Simulation summary

- Hf₂VWMn₄ (space group R3̄m, No. 166): DFT-PBEsol total magnetic moment per atom 0.05 μ_B/atom
- Y₅Fe₂Co₃Ga (space group Cmcm, No. 63): DFT-PBE total magnetic moment per atom 0.31 μ_B/atom